Simulation summary

crystal	theory	smallest cross-interface atomic separation [Å]	interfacial dipole [eV]
tetragonal Ba<sub>2</sub>Nb<sub>5</sub>O<sub>9</sub> (001)/zinc-blende BeTe (110) junction	r2SCAN+rVV10	3.56	-1.21